Computed values

YPd6In (space group P4/mmm)
functional: PBE
formation energy per atom: -0.6 eV/atom

ReAlGe (space group I4mm)
functional: r2SCAN
formation energy per atom: -0.3 eV/atom